With PBEsol, we obtain for Zr randomly substituted for Ru in ruthenium metal (space group P6₃/mmc, No. 194) (N_defects/N_sites = 6.2/100) a calculated density of 12.2 g cm⁻³ and a (V − V_perfect)/V_perfect at equal number of lattice sites (uncertainty ≥ 0.5 pp) of 3.2 %.
Calculations on random vacancies on the Sc sublattice of AlSc₂ (space group P6₃/mmc, No. 194) (5.9 defects per 100 lattice sites, i.e. 9% of the Sc sublattice) with PBEsol (remark: many defects may have changed form on relaxing) yield a calculated density of 3.01 g cm⁻³ and a (V − V_perfect)/V_perfect at equal number of lattice sites (uncertainty ≥ 0.5 pp) of -3.1 %.
Calculations on solid Ir(thd)3 (molecular crystal, space group C2/c, 4 formula units per primitive cell, hypothetical packing copied from the Sc analogue, an ordered model of a disordered crystal) with rev-vdW-DF2 yield a crystal density of 1.365 g cm⁻³ and a length of the unique-axis lattice vector of 17.463 Å.
Calculations on randomly placed Nb atoms on Al sites in NiAl (space group Pm-3m) (11.8 per 100 lattice sites, or 24% of the Al sites, begun with parallel moments) with PBEsol yield a calculated density of 6.77 g cm⁻³ and a (V − V_perfect)/V_perfect at equal number of lattice sites (uncertainty ≥ 0.5 pp) of 6.3 %.
Calculations on a random distribution of interstitial oxygen in cobalt monosilicide (space group P2₁3, No. 198) (concentration of 3.1 per 100 lattice sites, magnetic moments initialized parallel) with PBEsol yield a calculated density of 6.70 g cm⁻³ and a (V − V_perfect)/V_perfect at equal number of lattice sites (uncertainty ≥ 0.5 pp) of 3.4 %.
Calculations on polar orthorhombic (Pca21) HfO2 with Ca on 6.25% of the cation sites and W on 6.25% of the cation sites (stress-free, one quasi-random Hf28Ca2W2O64 cell) with r2SCAN+rVV10 yield a theoretical density of 10.093 g cm⁻³ and an effective infrared-active mode frequency of 301 1/cm.
Calculations on tetragonal (P42/nmc) ZrO2 with Al on 3.12% of the cation sites and H on 1.56% of the anion sites (stress-free, one quasi-random Zr31AlO63H cell) with r2SCAN+rVV10 yield a theoretical density of 6.010 g cm⁻³ and an effective infrared-active mode frequency of 221 1/cm.
With PBEsol, we obtain for randomly placed Co vacancies in Co2Si (space group Pnma) (3.1 per 100 lattice sites, or 5% of the Co sites, begun with parallel moments) a calculated density of 7.69 g cm⁻³ and a (V − V_perfect)/V_perfect at equal number of lattice sites (uncertainty ≥ 0.5 pp) of -1.2 %.
With PBEsol, we obtain for W randomly substituted for Ni in nickel disilicide (space group Fm3̄m, No. 225) (2.9 defects per 100 lattice sites, i.e. 9% of the Ni sublattice) a calculated density of 5.24 g cm⁻³ and a (V − V_perfect)/V_perfect at equal number of lattice sites (uncertainty ≥ 0.5 pp) of 1.8 %.
Calculations on Ar randomly substituted for Cu in copper (space group Fm3̄m, No. 225) (N_defects/N_sites = 2.9/100) with PBEsol (remark: the lattice partly rebuilt itself on relaxing; a cell changed shape, which a film might not allow) yield a calculated density of 8.86 g cm⁻³ and a (V − V_perfect)/V_perfect at equal number of lattice sites (uncertainty ≥ 0.5 pp) of 4.6 %.
Calculations on the tetragonal (P42/nmc) phase of ZrO₂ with cation-site Sc on 3.12% of cation sites and anion-site H on 1.56% of anion sites (no applied stress, one SQS realization with cell contents Zr₃₁ScO₆₃H) with r2SCAN+rVV10 yield a theoretical density of 6.015 g cm⁻³ and an effective infrared-active mode frequency of 215 1/cm.